| crystal | symmetry | case | method | D(E) averaged from about 0.2 eV below to about 0.2 eV above EF [states/eV per atom] | strain-induced change in total energy [meV atom⁻¹] | average in-plane stress (σxx + σyy)/2 (tensile > 0) [GPa] |
|---|---|---|---|---|---|---|
| ε-dititanium nitride | #136 | -1.2% biaxial strain in the (100) plane | DFT (r2SCAN) | 0.443 | 3.478 | -3.805 |